Ga2ZnLi2Na4 in Cm, #8
functional: r²SCAN+D3(BJ)
remark: doubtful: it includes the strain energy of another functional's geometry
ΔE_mix vs. C2/m Na6ZnGa2 and C2/m Li6ZnGa2: 38.96 meV atom⁻¹